Simulation summary

Within PBE, Sc3GaN4 (100) (I4/mmm) (6.7 Å thin film) is found to have a VBM depth below vacuum of 3.86 eV.